Computed values

Task: estimate the PBE-D3 result for the Hf center in a MER zeosil containing 0 Ge.
Answer: binding of CH3CN 101 kJ/mol, density 1.98 g/cm³ and largest sphere that passes 2.5 Å